r²SCAN+rVV10 run on short-circuited LaNiO3/BaTiO3/LaNiO3 (001) capacitor with a tetragonal P4mm film and LaO-terminated electrodes, abrupt interfaces, cubic-phase perovskite LaNiO3 strained to match a single-domain, TiO2-terminated film of 17 cation planes (remark: not checked against measurements; carriers spilled into the film in r2SCAN+rVV10, so barriers and fields reflect a pinned band edge, not the interface) finished: out-of-plane polarization in the film's middle as a share of the bulk's = 56 %